Sc2Cu2Si3 [Cmcm] was studied in r²SCAN, where its magnetization M equals 0.00 μ_B/atom. Within r2SCANh, InMg₂AgTe₄ [I4̄2m, #121] is found to have a magnetization M of 0.00 μ_B/atom. Within r²SCAN, TaSb₂ [C2/m, #12] is found to have a magnetization M of 0.00 μ_B/atom. Within r²SCAN, CaPdCd2 [Pnma] is found to have a magnetization M of 0.00 μ_B/atom. SnPb [F4̄3m, #216] was studied in r2SCAN+rVV10, where its magnetization M equals 0.00 μ_B/atom. Within r2SCAN+rVV10, BeCdS₂ [I4̄2d, #122] is found to have a magnetization M of 0.00 μ_B/atom. Be₃Nb₃B [Cmcm, #63] was studied in r²SCAN, where its magnetization M equals 0.00 μ_B/atom. Within r²SCAN, TmNi3Zn9 [C2/m] (remark: 4f moments left out) is found to have a magnetization M of 0.00 μ_B/atom. Al₃Ga₂₈YO₄₈ [P1, #1] was studied in r2SCANh, where its magnetization M equals 0.00 μ_B/atom. Within r²SCAN, C2N2 [Pbca] is found to have a magnetization M of 0.00 μ_B/atom. Within HSEsol, ordered Sr₀.₂₅Ca₀.₇₅NiS₂O₈ [C2, #5] (remark: the magnetic order is undecided) is found to have a magnetization M of 0.00 μ_B/atom. Within r2SCAN+rVV10, delta-SrSiO₃ is found to have a magnetization M of 0.00 μ_B/atom. Within r2SCAN+rVV10, ZnAsS₃ [C2/m, #12] is found to have a magnetization M of 0.00 μ_B/atom. Within HSEsol, Sn₄Be₈MoSi₃P₁₆ [I4̄, #82] is found to have a magnetization M of 0.00 μ_B/atom. Pd₃Cs₂Se₄ [Fmmm, #69] was studied in r2SCAN+rVV10, where its magnetization M equals 0.00 μ_B/atom. Sn₈Cd₃Be₄TcP₁₆ [I4̄, #82] was studied in r²SCAN (remark: the magnetic order is undecided), where its magnetization M equals 0.02 μ_B/atom. Hf4Zn2N [Fd-3m] was studied in r2SCAN+rVV10, where its magnetization M equals 0.00 μ_B/atom. Bi₃SnGaZn [Imm2, #44] was studied in r2SCAN+rVV10, where its magnetization M equals 0.00 μ_B/atom. Within r²SCAN, TiScN₂ [C2/m, #12] is found to have a magnetization M of 0.00 μ_B/atom. Within r2SCAN+D4, Ta₃S₂ [I4/mmm, #139] is found to have a magnetization M of 0.00 μ_B/atom. Within r2SCAN+U, MoFeO₄ [P2/c, #13] is found to have a magnetization M of 0.00 μ_B/atom. Mo₃LiO₈ [C2/m, #12] was studied in r²SCAN, where its magnetization M equals 0.00 μ_B/atom. Within GGA-PBEsol, RuB₂ [Pmmn, #59] is found to have a magnetization M of 0.00 μ_B/atom. ordered W₀.₈₇₅Mo₀.₁₂₅ [P4/mmm, #123] was studied in r²SCAN, where its magnetization M equals 0.00 μ_B/atom.